PBEsol ΔSCF on r2SCAN+rVV10 geometries run on amorphous Ta₂O₅ with a surface OH density of 4.7 nm⁻², Zr atom (in C6H18N3Zr; bonded to 3 N, and to 2 O of the surface) of the adsorbed product of the step O-H* + Zr(NMe2)4 → O-Zr(NMe2)3* + HNMe2, coverage 0.79 × 10¹⁴ cm⁻² (remark: its lab check passed, but had no case like this; one small patch, and a learned potential made the glass; the surface is metastable, as it has a lower form; its calibration, in a metal, may not carry over; the product may have lower forms; less sure for a transition metal in a compound) finished: core-level Zr 3d5/2 binding energy (from the vacuum level of the adsorbate-free surface, calibrated to one measured line) = 185.01 eV
HSE06 run on ZnO, copper–tin defect pair (Cu_{Zn}–Sn_{Zn}), charge +2, spin 1/2, about C1 symmetry, nucleus: O with 1 Cu at 1.89 Å and 3 Zn at 1.95 to 2.01 Å, 1.89 Å from the atom with the most spin finished: isotropic ¹⁷O hyperfine coupling a = -18.5 MHz, axial ¹⁷O hyperfine coupling b (A∥ = a + 2b) = -11.8 MHz, quadrupole coupling eQVzz/h of ¹⁷O = -1.01 MHz, field-gradient asymmetry η = 0.84, net spin on the atom (in its Voronoi cell) = 0.064 electrons, net s spin on the atom (in its PAW sphere) = 0.003 electrons